First-principles data

Calculations on the (1 0 0) surface of potassium monophosphide (KP) in P2_12_12_1 (9.0 Å slab) with HSE06 yield an IP of 2.7 eV.

With PBEsol, we obtain for Sc2AsSb (1 1 0) in P4/mmm (16.9 Å slab) a γ_surf of 0.6 J/m2.

With HSE12s, we obtain for a (001)-oriented film of Fe2Pd8Au (thickness: approx. 12 Å, indexing: ordered cell) a density of states within about 0.2 eV of the Fermi energy of 0.289 states/eV per atom, a spin polarization near the Fermi level of -38.82 % and a maximum local spin moment of 4.010 μ_B.

With HSE06, we obtain for NaSr2Pb2B3N6 in Fmmm a S-wave velocity of the polycrystalline material of 2.721 km s⁻¹ and a Debye characteristic temperature from elastic data of 362.6 K.

Calculations on Y5FeTe4 in I4/m with HSE06 yield a density of states within about 0.4 eV of the Fermi energy of 0.468 states/eV per atom.

Calculations on Cr2Si2O7 in C2/m with HSE06 (remark: not the ground state) yield a calculated largest energy gap near the Fermi level of 4.092 eV, a calculated energy gap between occupied and unoccupied states of 4.092 eV and a maximum local spin moment of 2.632 μ_B.

Calculations on a two-dimensional structure of MoReS3Se in P2/m (number of layers: 2) with LDA yield a density of states within about 0.2 eV of the Fermi energy of 0.514 states/eV per atom.

With LDA, we obtain for a neutral Cu vacancy (next to 4 Al and 8 Pt) in Pt3Cu2Al3 in P4mm (32-atom cell) a density of states within about 0.4 eV of the Fermi energy of 0.379 states/eV per atom.